First-principles data

Compound	Symmetry	System	Theory	Result
ordered CuAlTe1.5Se0.5	C2	-	r²SCAN+rVV10	net magnetic moment μ 0.0 μB per atom
HfMnGe	Pnma	-	r2SCAN meta-GGA	atomic volume 16 Å3/atom
β-W	-	silver dissolved at low concentration	r2SCAN meta-GGA	enthalpy of solution of Ag substituting for W 2.22 eV; ΔH_sol(Ag on W site) at saturation 2.22 eV; misfit volume of substitutional silver on the tungsten sublattice -0.8 Å^3
Sr2Au3Sn5	Cmc21	-	r²SCAN+rVV10	atomic volume 25 Å3/atom
FeCo4Ga3 (103) surface	P4/mmm	-	r2SCAN meta-GGA	work function Φ 4.4 eV
UTaC2	R-3m	no spin	r2SCAN meta-GGA	atomic volume 13 Å3/atom
CuCd2InS4	I-42m	-	r²SCAN+rVV10	density 4.82 g cm⁻³; formation energy with respect to competing phases 10 meV per atom; atomisation energy per atom 3.42 eV atom⁻¹
Y4Cu2AuSb8	I-42m	-	r²SCAN+rVV10	atomic volume 24 Å3/atom